CaB2C2 (I4/mcm) | HSE06, on the structure from r²SCAN, of the electrons alone | n$_{HSE06}$: 3.268 | HSE06-calculated refractive-index anisotropy Δn: 0.811
LiTaF$_{6}$ (lithium hexafluorotantalate) (R$\bar{3}$) | HSE06, on the structure from r²SCAN, of the electrons alone, at long wavelengths | n$_{HSE06}$: 1.437 | HSE06-calculated refractive-index anisotropy Δn: 0.001
NaBrCl2 (R-3m) | HSE06, on the structure from r²SCAN, of the electrons alone, at long wavelengths | n$_{HSE06}$: 1.730 | HSE06-calculated refractive-index anisotropy Δn: 0.717
ZrHfCa$_{2}$N$_{4}$ (R$\bar{3}$m) | HSE06, on the structure from r²SCAN, of the electrons alone, at long wavelengths | n$_{HSE06}$: 2.702 | HSE06-calculated refractive-index anisotropy Δn: 0.252
delafossite copper scandium oxide (R$\bar{3}$m) | HSE06, on the structure from r²SCAN, of the electrons alone | n$_{HSE06}$: 2.157 | HSE06-calculated refractive-index anisotropy Δn: 0.176
Rb2GeF6 (P-3m1) | HSE06, on the structure from r²SCAN, of the electrons alone | n$_{HSE06}$: 1.427 | HSE06-calculated refractive-index anisotropy Δn: 0.015; vs experiment: Rb2GeF6 (phase not stated): refractive index 1.3961 (at 589 nm, middle principal value)
Nb$_{2}$Lu$_{4}$O$_{11}$ (R32) | HSE06, on the structure from r²SCAN, of the electrons alone, at long wavelengths | n$_{HSE06}$: 1.914 | HSE06-calculated refractive-index anisotropy Δn: 0.047
InLuF$_{6}$ (R$\bar{3}$) | HSE06, on the structure from r²SCAN, of the electrons alone, at long wavelengths | n$_{HSE06}$: 1.399 | HSE06-calculated refractive-index anisotropy Δn: 0.004
CaSiF6 (R-3) | HSE06, on the structure from r²SCAN+rVV10, of the electrons alone, at long wavelengths | n$_{HSE06}$: 1.385 | HSE06-calculated refractive-index anisotropy Δn: 0.006
ZrHf$_{2}$S$_{6}$ (P$\bar{3}$1m) | HSE06, on the structure from r²SCAN, of the electrons alone, at long wavelengths | n$_{HSE06}$: 2.565 | HSE06-calculated refractive-index anisotropy Δn: 0.791
K$_{2}$NbO$_{4}$H (Cm) | HSE06, on the structure from r²SCAN, of the electrons alone, at long wavelengths | n$_{HSE06}$: 1.850 | HSE06-calculated refractive-index anisotropy Δn: 0.183
low cristobalite (silicon dioxide) | HSE06, on the structure from r²SCAN+rVV10, of the electrons alone, at long wavelengths | n$_{HSE06}$: 1.498 | HSE06-calculated refractive-index anisotropy Δn: 0.006; vs experiment: refractive index 1.487 (low-cristobalite, at 589 nm, 298 K, synthetic, mean index, white light, immersion), size of the birefringence 0.003 (β-cristobalite (low), at 589 nm)